Computed values

Calculations on HCOO/Ir(100) (slab cell with a surface area of 1.19 nm²) with RPBE//rev-vdW-DF2 yield a mean formation energy per adsorbate (0.8 per nm², against H2O(g), CH4(g) and H2(g)) of 1.82 eV, a mean formation energy per adsorbate (2.5 per nm², against H2O(g), CH4(g) and H2(g)) of 1.85 eV, a mean formation energy per adsorbate (3.4 per nm², against H2O(g), CH4(g) and H2(g)) of 1.85 eV, a mean formation energy per adsorbate (5.0 per nm², against H2O(g), CH4(g) and H2(g)) of 1.91 eV, a mean formation energy per adsorbate (6.7 per nm², against H2O(g), CH4(g) and H2(g)) of 1.96 eV and a mean formation energy per adsorbate (7.6 per nm², against H2O(g), CH4(g) and H2(g)) of 2.19 eV.

Calculations on an adlayer of OH on the Al-terminated (100) surface of NiAl (slab cell with a surface area of 1.0 nm²) with r2SCAN+rVV10//rev-vdW-DF2 (remark: not checked against measurements) yield a mean formation energy per adsorbate (1.0 per nm², against H2O(g) and H2(g)) of -2.04 eV, a mean formation energy per adsorbate (4.0 per nm², against H2O(g) and H2(g)) of -2.07 eV, a mean formation energy per adsorbate (6.0 per nm², against H2O(g) and H2(g)) of -2.05 eV, a mean formation energy per adsorbate (8.0 per nm², against H2O(g) and H2(g)) of -1.95 eV, a mean formation energy per adsorbate (10.0 per nm², against H2O(g) and H2(g)) of -1.92 eV and a mean formation energy per adsorbate (12.1 per nm², against H2O(g) and H2(g)) of -1.91 eV.

Calculations on Cp/Ti5Si3(0001) (Si/Ti-terminated) (slab cell with a surface area of 1.44 nm²) with RPBE//rev-vdW-DF2 (remark: not checked against measurements; the program warned about an electronic state) yield a mean formation energy per adsorbate (0.7 per nm², against CH4(g) and H2(g)) of 5.49 eV and a mean formation energy per adsorbate (1.4 per nm², against CH4(g) and H2(g)) of 5.54 eV.

Calculations on CH3C adlayer on Al-terminated D0_23 ZrAl3(110) (slab cell with a surface area of 1.47 nm²) with optB88-vdW//rev-vdW-DF2 (remark: not checked against measurements) yield a mean formation energy per adsorbate (0.7 per nm², against CH4(g) and H2(g)) of 1.89 eV, a mean formation energy per adsorbate (2.7 per nm², against CH4(g) and H2(g)) of 1.99 eV, a mean formation energy per adsorbate (4.1 per nm², against CH4(g) and H2(g)) of 2.01 eV, a mean formation energy per adsorbate (5.4 per nm², against CH4(g) and H2(g)) of 2.07 eV and a mean formation energy per adsorbate (6.8 per nm², against CH4(g) and H2(g)) of 2.15 eV.

Calculations on NH adsorbates on η2-CuAl(001) with Al/Cu termination, b < c < a axis convention (slab cell with a surface area of 1.23 nm²) with rev-vdW-DF2 (remark: not checked against measurements; the surface itself rearranges) yield a mean formation energy per adsorbate (8.1 per nm², against NH3(g) and H2(g)) of -0.71 eV and a mean formation energy per adsorbate (9.7 per nm², against NH3(g) and H2(g)) of -0.67 eV.

Calculations on an adlayer of atomic N on Al/Cu-terminated θ-CuAl2(101) (1.41 nm² cell) with optB88-vdW//rev-vdW-DF2 (remark: not checked against measurements; the surface itself rearranges; may be far too high, as forms that rebuild the surface were set aside) yield a mean formation energy per adsorbate (10.7 per nm², against N2(g)) of -1.16 eV, a mean formation energy per adsorbate (11.4 per nm², against N2(g)) of -1.13 eV and a mean formation energy per adsorbate (12.1 per nm², against N2(g)) of -1.13 eV.

With optB88-vdW//rev-vdW-DF2, we obtain for an adlayer of dmap on Al-terminated Ni2Al3(10-11) (1.21 nm² cell, dmap: 1-dimethylamino-2-propoxide) (remark: not checked against measurements; lies above a mixture of thinner and denser layers in rev-vdW-DF2) a mean formation energy per adsorbate (3.3 per nm², against CH4(g), H2O(g), NH3(g) and H2(g)) of 2.47 eV.

With r2SCAN+rVV10//rev-vdW-DF2, we obtain for NH/Rh(100) (slab cell with a surface area of 1.16 nm²) (remark: lies above a mixture of thinner and denser layers in rev-vdW-DF2) a mean formation energy per adsorbate (8.6 per nm², against NH3(g) and H2(g)) of 0.00 eV.

With rev-vdW-DF2, we obtain for OH-covered Al/Ru-terminated RuAl(110) (slab cell with a surface area of 1.01 nm²) (remark: not checked against measurements) a mean formation energy per adsorbate (1.0 per nm², against H2O(g) and H2(g)) of -0.80 eV, a mean formation energy per adsorbate (3.9 per nm², against H2O(g) and H2(g)) of -0.81 eV, a mean formation energy per adsorbate (5.9 per nm², against H2O(g) and H2(g)) of -0.80 eV, a mean formation energy per adsorbate (7.9 per nm², against H2O(g) and H2(g)) of -0.73 eV and a mean formation energy per adsorbate (9.9 per nm², against H2O(g) and H2(g)) of -0.70 eV.